Compound  Symmetry  Method  Result
Li3AlP2  Cmce  DD-r2SCANH  minimum direct energy gap less the fundamental gap with the dielectric-dependent hybrid DD-r²SCANH 0.00 eV
(130) monazite NdVO4 surface  -  r2SCAN  γ_surf 0.71 J m-2